{"compound": "Hf₂Zr₃O₁₀ (hafnium zirconium oxide)", "space_group": "R-3m", "system": "biaxially strained by +2% in the (0001) plane", "method": "PBEsol", "electron band mass [mₑ]": 0.86}
{"compound": "AgHV₂O₆", "space_group": "R3", "method": "B3LYP", "calculated VBM–CBM gap [eV]": 2.42}
{"compound": "CoNiSi₄ (cobalt nickel silicide)", "space_group": "R-3m", "system": "biaxially strained by +0.5% in the (10-10) plane", "method": "revPBE", "density of electronic states g(E) within roughly 0.2 eV on either side of the Fermi level [states/eV per atom]": 0.182}
{"compound": "TiSnS₄ (titanium tin sulfide)", "space_group": "P-3m1", "system": "biaxially strained by +2.4% in the (0001) plane", "method": "PBE+D3(BJ)", "a [Å]": 3.615, "unit-cell edge length c [Å]": 11.14, "ρ [g/cm^3]": 3.883, "average distance from each atom to its closest neighbor [Å]": 2.518, "shortest Ti–X distance (X in the first shell) [Å]": 2.470, "maximum first-shell Ti–neighbour separation r_max [Å]": 2.470}
{"compound": "Li₂TaNbO₆ (lithium tantalum niobium oxide)", "space_group": "Fm-3m", "method": "revTPSS", "electron band mass [mₑ]": 0.40}
{"compound": "InBN2", "space_group": "P3m1", "method": "r²SCAN", "electron band mass [mₑ]": 0.20}
{"compound": "GeSi5N8", "space_group": "Pm", "system": "+0.8% biaxial strain in the (001) plane", "method": "PBEsol", "volume [Å3/atom]": 10.9}
{"compound": "Mg₂STe", "space_group": "P3m1", "system": "+2% (11-20) biaxial strain, out-of-plane dimension fixed", "method": "PBEsol", "average distance from each atom to its closest neighbor [Å]": 2.562, "shortest Te–X distance (X in the first shell) [Å]": 2.742, "maximum first-shell Te–neighbour separation r_max [Å]": 2.836}